amorphous indium gallium zinc oxide with an atomic ratio of In:Ga:Zn = 3:1:1, O atom (bonded to 2 In, 1 Ga and 1 Zn; to 2 In and 1 Zn without the defect; 2.47 Å from the defect) at an O vacancy with one H 2.8 Å away (charge -1; as H on metal; the missing O was bonded to 3 In; the metals nearest to the vacant site are In at 1.6 Å, In at 1.8 Å, In at 2.3 Å, In at 3.2 Å and Ga at 3.6 Å) by LAK on r²SCAN geometries (remark: such values missed their lab check; a learned potential made the glass; it may ionize in a larger cell; metals trap two of the electrons, and in HSE06 such forms are almost never as stable as charge +1) → ¹⁷O quadrupolar coupling constant C_Q -2.58 MHz
interstitial B at the coincidence interface of Al3Sc(111) with Si-terminated 3C-SiC(111), most stable interstitial site, one solute atom per 1.16 nm², matched at 4:13 surface cells, rotated by 13.9°, SiC strained by 4.1% and 4.1% by DFT (r2SCAN) (remark: not checked against measurements; an idealized interface, with no sites tried inside the SiC) → ΔE for moving the solute from an interstitial site in bulk Al3Sc to the segregation site (negative = downhill) -1.08 eV